DFT results

- Ca5Hg3 [I4/mcm]: r2SCAN meta-GGA resistivity times mean free path 23.6 10⁻¹⁶ Ω m², resistivity times mean free path, along the best axis 20.6 10⁻¹⁶ Ω m², resistivity times mean free path, along the worst axis 25.5 10⁻¹⁶ Ω m², spin polarisation of the current, negative for the minority spin 0.00 %
- ErGe2Ni2 [I4/mmm, tetragonal]: r2SCAN meta-GGA resistivity times mean free path 10.9 10⁻¹⁶ Ω m², resistivity times mean free path, along the best axis 8.8 10⁻¹⁶ Ω m², resistivity times mean free path, along the worst axis 12.4 10⁻¹⁶ Ω m², spin polarisation of the current, negative for the minority spin 0.00 %
- Ho2Ir2Si [Immm]: r2SCAN meta-GGA resistivity times mean free path 13.6 10⁻¹⁶ Ω m², resistivity times mean free path, along the best axis 7.7 10⁻¹⁶ Ω m², resistivity times mean free path, along the worst axis 26.0 10⁻¹⁶ Ω m², spin polarisation of the current, negative for the minority spin 0.00 %
- GeN2Ti3 [P6_3/mmc, hexagonal]: r2SCAN meta-GGA resistivity times mean free path 14.9 10⁻¹⁶ Ω m², resistivity times mean free path, along the best axis 13.9 10⁻¹⁶ Ω m², resistivity times mean free path, along the worst axis 17.3 10⁻¹⁶ Ω m², spin polarisation of the current, negative for the minority spin 0.00 %
- Hf3NSn [Cmcm, orthorhombic]: r2SCAN meta-GGA resistivity times mean free path 18.2 10⁻¹⁶ Ω m², resistivity times mean free path, along the best axis 10.0 10⁻¹⁶ Ω m², resistivity times mean free path, along the worst axis 37.5 10⁻¹⁶ Ω m², spin polarisation of the current, negative for the minority spin 0.00 %
- Fe3Ga4 [C2/m, monoclinic]: r2SCAN meta-GGA resistivity times mean free path 44.5 10⁻¹⁶ Ω m², resistivity times mean free path, along the best axis 37.7 10⁻¹⁶ Ω m², resistivity times mean free path, along the worst axis 57.4 10⁻¹⁶ Ω m², spin polarisation of the current, negative for the minority spin 0.00 %
- Hf5Sb4 [P6_3/mcm, hexagonal]: r2SCAN meta-GGA resistivity times mean free path 18.0 10⁻¹⁶ Ω m², resistivity times mean free path, along the best axis 12.3 10⁻¹⁶ Ω m², resistivity times mean free path, along the worst axis 23.6 10⁻¹⁶ Ω m², spin polarisation of the current, negative for the minority spin 0.00 %
- Cu6In6Y [Immm, orthorhombic]: r2SCAN meta-GGA resistivity times mean free path 17.1 10⁻¹⁶ Ω m², resistivity times mean free path, along the best axis 13.4 10⁻¹⁶ Ω m², resistivity times mean free path, along the worst axis 20.3 10⁻¹⁶ Ω m², spin polarisation of the current, negative for the minority spin 0.00 %
- Ge2LaNi [Cmcm, orthorhombic]: r2SCAN meta-GGA resistivity times mean free path 16.0 10⁻¹⁶ Ω m², resistivity times mean free path, along the best axis 13.0 10⁻¹⁶ Ω m², resistivity times mean free path, along the worst axis 25.3 10⁻¹⁶ Ω m², spin polarisation of the current, negative for the minority spin 0.00 %
- Ta2AuAl3 [P63/mmc]: GGA-PBEsol resistivity times mean free path 30.2 10⁻¹⁶ Ω m², resistivity times mean free path, along the best axis 17.5 10⁻¹⁶ Ω m², resistivity times mean free path, along the worst axis 47.4 10⁻¹⁶ Ω m², spin polarisation of the current, negative for the minority spin 0.00 %
- ZrNi3Ga2 [P63/mmc]: r2SCAN meta-GGA resistivity times mean free path 15.3 10⁻¹⁶ Ω m², resistivity times mean free path, along the best axis 12.1 10⁻¹⁶ Ω m², resistivity times mean free path, along the worst axis 31.7 10⁻¹⁶ Ω m², spin polarisation of the current, negative for the minority spin 0.00 %
- GaOZr3 [Cmcm, orthorhombic]: r2SCAN meta-GGA resistivity times mean free path 18.1 10⁻¹⁶ Ω m², resistivity times mean free path, along the best axis 9.5 10⁻¹⁶ Ω m², resistivity times mean free path, along the worst axis 53.0 10⁻¹⁶ Ω m², spin polarisation of the current, negative for the minority spin 0.00 %
- SnTeZr [P4/nmm, tetragonal]: r2SCAN meta-GGA resistivity times mean free path 53.6 10⁻¹⁶ Ω m², resistivity times mean free path, along the best axis 38.3 10⁻¹⁶ Ω m², resistivity times mean free path, along the worst axis 268.2 10⁻¹⁶ Ω m², spin polarisation of the current, negative for the minority spin 0.00 %
- Ge2Mn2Tb [I4/mmm, tetragonal]: r2SCAN meta-GGA resistivity times mean free path 36.8 10⁻¹⁶ Ω m², resistivity times mean free path, along the best axis 33.9 10⁻¹⁶ Ω m², resistivity times mean free path, along the worst axis 38.4 10⁻¹⁶ Ω m², spin polarisation of the current, negative for the minority spin 0.00 %
- Au4InSb3 [Cmmm]: r²SCAN+rVV10 resistivity times mean free path 9.9 10⁻¹⁶ Ω m², resistivity times mean free path, along the best axis 9.0 10⁻¹⁶ Ω m², resistivity times mean free path, along the worst axis 10.5 10⁻¹⁶ Ω m², spin polarisation of the current, negative for the minority spin 0.00 %
- Mn2PrSi2 [I4/mmm, tetragonal]: r2SCAN meta-GGA resistivity times mean free path 21.8 10⁻¹⁶ Ω m², resistivity times mean free path, along the best axis 16.7 10⁻¹⁶ Ω m², resistivity times mean free path, along the worst axis 25.9 10⁻¹⁶ Ω m², spin polarisation of the current, negative for the minority spin 0.00 %
- AuIn4Ir [P4/mmm, tetragonal]: r2SCAN meta-GGA resistivity times mean free path 10.9 10⁻¹⁶ Ω m², resistivity times mean free path, along the best axis 10.5 10⁻¹⁶ Ω m², resistivity times mean free path, along the worst axis 11.9 10⁻¹⁶ Ω m², spin polarisation of the current, negative for the minority spin 0.00 %
- Bi8Cu3La4 [P-42m, tetragonal]: r2SCAN meta-GGA resistivity times mean free path 22.8 10⁻¹⁶ Ω m², resistivity times mean free path, along the best axis 16.6 10⁻¹⁶ Ω m², resistivity times mean free path, along the worst axis 89.0 10⁻¹⁶ Ω m², spin polarisation of the current, negative for the minority spin 0.00 %
- C2Ta3 [R-3m, rhombohedral]: r2SCAN meta-GGA resistivity times mean free path 13.3 10⁻¹⁶ Ω m², resistivity times mean free path, along the best axis 9.0 10⁻¹⁶ Ω m², resistivity times mean free path, along the worst axis 17.5 10⁻¹⁶ Ω m², spin polarisation of the current, negative for the minority spin 0.00 %
- PbTaSe2 [P-6m2]: r2SCAN meta-GGA resistivity times mean free path 21.3 10⁻¹⁶ Ω m², resistivity times mean free path, along the best axis 16.4 10⁻¹⁶ Ω m², resistivity times mean free path, along the worst axis 52.2 10⁻¹⁶ Ω m², spin polarisation of the current, negative for the minority spin 0.00 %
- SrSn3 [R-3m]: r2SCAN meta-GGA resistivity times mean free path 27.7 10⁻¹⁶ Ω m², resistivity times mean free path, along the best axis 25.7 10⁻¹⁶ Ω m², resistivity times mean free path, along the worst axis 28.8 10⁻¹⁶ Ω m², spin polarisation of the current, negative for the minority spin 0.00 %
- CuGe4Y2 [Amm2, orthorhombic]: r²SCAN+rVV10 resistivity times mean free path 22.2 10⁻¹⁶ Ω m², resistivity times mean free path, along the best axis 16.7 10⁻¹⁶ Ω m², resistivity times mean free path, along the worst axis 50.5 10⁻¹⁶ Ω m², spin polarisation of the current, negative for the minority spin 0.00 %
- CCdTi2 [P6_3/mmc, hexagonal]: r2SCAN meta-GGA resistivity times mean free path 14.5 10⁻¹⁶ Ω m², resistivity times mean free path, along the best axis 10.4 10⁻¹⁶ Ω m², resistivity times mean free path, along the worst axis 68.4 10⁻¹⁶ Ω m², spin polarisation of the current, negative for the minority spin 0.00 %
- Ca3Ga2Pd2 [Pbcm, orthorhombic]: r2SCAN meta-GGA resistivity times mean free path 35.7 10⁻¹⁶ Ω m², resistivity times mean free path, along the best axis 23.1 10⁻¹⁶ Ω m², resistivity times mean free path, along the worst axis 64.6 10⁻¹⁶ Ω m², spin polarisation of the current, negative for the minority spin 0.00 %
- Sn4Zr5 [P6_3/mcm, hexagonal]: r²SCAN+rVV10 resistivity times mean free path 24.2 10⁻¹⁶ Ω m², resistivity times mean free path, along the best axis 15.8 10⁻¹⁶ Ω m², resistivity times mean free path, along the worst axis 32.9 10⁻¹⁶ Ω m², spin polarisation of the current, negative for the minority spin 0.00 %
- Sc3TiN4 [Cmmm]: r2SCAN meta-GGA resistivity times mean free path 16.1 10⁻¹⁶ Ω m², resistivity times mean free path, along the best axis 15.5 10⁻¹⁶ Ω m², resistivity times mean free path, along the worst axis 16.9 10⁻¹⁶ Ω m², spin polarisation of the current, negative for the minority spin 0.00 %
- Ba2O9Ta5 [P4/mmm, tetragonal]: r2SCAN meta-GGA resistivity times mean free path 31.3 10⁻¹⁶ Ω m², resistivity times mean free path, along the best axis 21.6 10⁻¹⁶ Ω m², resistivity times mean free path, along the worst axis 279.4 10⁻¹⁶ Ω m², spin polarisation of the current, negative for the minority spin 0.00 %
- MnIr5 [P2/m]: r²SCAN+rVV10 resistivity times mean free path 8.5 10⁻¹⁶ Ω m², resistivity times mean free path, along the best axis 6.5 10⁻¹⁶ Ω m², resistivity times mean free path, along the worst axis 15.7 10⁻¹⁶ Ω m², spin polarisation of the current, negative for the minority spin 0.00 %
- Ba2NbO4 [I4/mmm, tetragonal]: GGA-PBEsol resistivity times mean free path 21.9 10⁻¹⁶ Ω m², resistivity times mean free path, along the best axis 20.6 10⁻¹⁶ Ω m², resistivity times mean free path, along the worst axis 25.3 10⁻¹⁶ Ω m², spin polarisation of the current, negative for the minority spin 0.00 %